Computed values

| compound | symmetry | case | theory | result |
|---|---|---|---|---|
| ordered Si$_{0.5}$Ge$_{0.5}$ | Pmma, orthorhombic | +3.6% uniaxial strain along [001] | GGA-PBEsol | strain energy 9.326 meV/atom; uniaxial stress (+ tensile, − compressive) 3.945 GPa |
| Ta$_2$CSi | Pmmn, orthorhombic | - | DFT-LDA | N(E) within ~0.2 eV of E$_F$ 0.523 states/eV per atom |